{"formula": "SnTi5N8", "sg": "#166", "xc": "MACE-MPA-0 (machine-learned potential)", "wavenumber of the lowest-lying optical phonon at the Brillouin zone centre (negative if imaginary) [1/cm]": -103.2}
{"formula": "TiNb3Ru4", "sg": "#123", "xc": "SevenNet-0 (machine-learned potential)", "wavenumber of the lowest-lying optical phonon at the Brillouin zone centre (negative if imaginary) [1/cm]": 51.19}
{"formula": "TiW", "sg": "#65", "case": "-1% biaxial strain in the (001) plane", "xc": "PBEsol", "wavenumber of the lowest-lying optical phonon at the Brillouin zone centre (negative if imaginary) [1/cm]": 153.8}
{"formula": "ZrGeO4", "sg": "Pmma", "xc": "rigid-ion Morse (force field)", "wavenumber of the lowest-lying optical phonon at the Brillouin zone centre (negative if imaginary) [1/cm]": 60.57}
{"formula": "SrZrGaSb", "sg": "#38", "xc": "SevenNet-0 (machine-learned potential)", "remark": "doubtful: it relaxed to a cell whose proportions differ from the given one's by over 8%", "wavenumber of the lowest-lying optical phonon at the Brillouin zone centre (negative if imaginary) [1/cm]": 65.54}
{"formula": "InTe", "case": "2D sheet, on the lattice of InSe", "xc": "MACE-MPA-0 (machine-learned potential)", "wavenumber of the lowest-lying optical phonon at the Brillouin zone centre (negative if imaginary) [1/cm]": 32.41}
{"formula": "BaSrTi2O6", "sg": "#123", "case": "-1.5% uniaxial strain along [001]", "xc": "PET-OMAD-S (machine-learned potential)", "wavenumber of the lowest-lying optical phonon at the Brillouin zone centre (negative if imaginary) [1/cm]": -148.4}
{"formula": "Cu4Ti3Al", "sg": "#229", "xc": "EAM (force field)", "wavenumber of the lowest-lying optical phonon at the Brillouin zone centre (negative if imaginary) [1/cm]": -35.43}
{"formula": "Ba4TlCdSn2", "sg": "#166", "xc": "PBE", "wavenumber of the lowest-lying optical phonon at the Brillouin zone centre (negative if imaginary) [1/cm]": 32.65}
{"formula": "Ni6HgSn", "sg": "#166", "xc": "SevenNet-l3i5 (machine-learned potential)", "wavenumber of the lowest-lying optical phonon at the Brillouin zone centre (negative if imaginary) [1/cm]": 54.08}
{"formula": "B2 NiAl", "sg": "Pm-3m", "case": "+2.4% uniaxial strain along [001]", "xc": "EAM (force field)", "wavenumber of the lowest-lying optical phonon at the Brillouin zone centre (negative if imaginary) [1/cm]": 320.0}
{"formula": "hcp Co", "sg": "#194", "xc": "PET-OMat-S (machine-learned potential)", "wavenumber of the lowest-lying optical phonon at the Brillouin zone centre (negative if imaginary) [1/cm]": 154.0}
{"formula": "In2AsF", "sg": "#129", "xc": "SevenNet-l3i5 (machine-learned potential)", "wavenumber of the lowest-lying optical phonon at the Brillouin zone centre (negative if imaginary) [1/cm]": -31.03}
{"formula": "Ba2ZrTiSe6", "sg": "P-3m1", "xc": "PET-OMAD-S (machine-learned potential)", "wavenumber of the lowest-lying optical phonon at the Brillouin zone centre (negative if imaginary) [1/cm]": -36.99}
{"formula": "ordered Hf0.5Zr0.5O2", "sg": "#115", "case": "-1.5% biaxial strain in the (001) plane", "xc": "r2SCAN", "wavenumber of the lowest-lying optical phonon at the Brillouin zone centre (negative if imaginary) [1/cm]": 109.1}
{"formula": "ScGa3C3", "sg": "#187", "xc": "r2SCAN", "wavenumber of the lowest-lying optical phonon at the Brillouin zone centre (negative if imaginary) [1/cm]": 63.36}
{"formula": "V2Cl3Br3", "case": "sheet", "xc": "PET-OMat-S (machine-learned potential)", "wavenumber of the lowest-lying optical phonon at the Brillouin zone centre (negative if imaginary) [1/cm]": 65.98}
{"formula": "delta′-NbN", "sg": "#194", "case": "+1% uniaxial strain along [0001]", "xc": "optB88-vdW", "wavenumber of the lowest-lying optical phonon at the Brillouin zone centre (negative if imaginary) [1/cm]": 170.7}
{"formula": "ScPd5", "sg": "#216", "xc": "PET-OMat-S (machine-learned potential)", "wavenumber of the lowest-lying optical phonon at the Brillouin zone centre (negative if imaginary) [1/cm]": -45.93}
{"formula": "ZrSi5C6", "sg": "P3m1", "xc": "GFN1-xTB (tight binding)", "wavenumber of the lowest-lying optical phonon at the Brillouin zone centre (negative if imaginary) [1/cm]": 42.07}
{"formula": "gamma-SnF2", "sg": "#92", "case": "-1% biaxial strain in the (001) plane", "xc": "PBEsol", "wavenumber of the lowest-lying optical phonon at the Brillouin zone centre (negative if imaginary) [1/cm]": 33.17, "ε∞ (isotropic average)": 3.719, "directionally averaged long-wavelength refractive index": 1.929, "ne − no": 0.003}
{"formula": "Sc3GaGe", "sg": "#221", "xc": "PBE", "wavenumber of the lowest-lying optical phonon at the Brillouin zone centre (negative if imaginary) [1/cm]": -57.22}
{"formula": "YScN2", "sg": "#123", "xc": "r2SCAN", "wavenumber of the lowest-lying optical phonon at the Brillouin zone centre (negative if imaginary) [1/cm]": -117.8}
{"formula": "ordered Mg0.75Zn0.25O", "sg": "#123", "case": "at 20 GPa", "xc": "r2SCAN", "wavenumber of the lowest-lying optical phonon at the Brillouin zone centre (negative if imaginary) [1/cm]": 160.4, "ε∞ (isotropic average)": 3.296}
{"formula": "AlB5N5As", "sg": "#8", "xc": "PET-OMat-S+D3(BJ) (machine-learned potential)", "wavenumber of the lowest-lying optical phonon at the Brillouin zone centre (negative if imaginary) [1/cm]": 36.33}
{"formula": "LuGe2TaO6", "sg": "#123", "xc": "SevenNet-l3i5 (machine-learned potential)", "wavenumber of the lowest-lying optical phonon at the Brillouin zone centre (negative if imaginary) [1/cm]": -343.1}
{"formula": "Mg2Cd2SeTe3", "sg": "#38", "xc": "PET-MAD-S 1.6 (machine-learned potential)", "wavenumber of the lowest-lying optical phonon at the Brillouin zone centre (negative if imaginary) [1/cm]": 29.76}
{"formula": "H2CdTiO4", "sg": "Pm", "xc": "MACE-MPA-0 (machine-learned potential)", "wavenumber of the lowest-lying optical phonon at the Brillouin zone centre (negative if imaginary) [1/cm]": 95.77}
{"formula": "HfSe2", "sg": "#14", "case": "+2% biaxial strain in the (100) plane, other dimensions held", "xc": "PBE", "wavenumber of the lowest-lying optical phonon at the Brillouin zone centre (negative if imaginary) [1/cm]": 45.10}
{"formula": "A15 V3Si", "sg": "Pm-3n", "case": "-0.5% biaxial strain in the (111) plane", "xc": "PET-MAD-S 1.6 (machine-learned potential)", "wavenumber of the lowest-lying optical phonon at the Brillouin zone centre (negative if imaginary) [1/cm]": 173.9}
{"formula": "La2FeAlO6", "sg": "#123", "xc": "CHGNet 0.3.0 (machine-learned potential)", "wavenumber of the lowest-lying optical phonon at the Brillouin zone centre (negative if imaginary) [1/cm]": -88.99}
{"formula": "AlP", "sg": "#194", "xc": "r2SCAN+rVV10", "wavenumber of the lowest-lying optical phonon at the Brillouin zone centre (negative if imaginary) [1/cm]": -93.60}